RbCrS2 (R3m), +1% biaxial strain in the (10-10) plane; hybrid DFT (HSE06) (remark: without LO-TO splitting); highest phonon wavenumber at q = 0 (without LO–TO splitting) 344 1/cm